Simulation summary

We ran GGA-PBEsol on H2MnAsO5 (space group C2/c) (remark: not the ground state) and found that its largest local magnetic moment (spin contribution) is 3.305 Bohr magnetons.
We ran HSE06 hybrid DFT on Sr2TiCrO6 (space group Fm-3m) and found that its largest local magnetic moment (spin contribution) is 1.948 Bohr magnetons.
When Ti2VSe6 (titanium vanadium selenide) (space group C2/m) is calculated with HISS, the largest local magnetic moment (spin contribution) is 1.841 Bohr magnetons.
When the (110) face of Co2Ni3 intermetallic (space group I4/mmm) (6.9 Å film) is calculated with HSE06 hybrid DFT, the largest local magnetic moment (spin contribution) is 2.259 Bohr magnetons.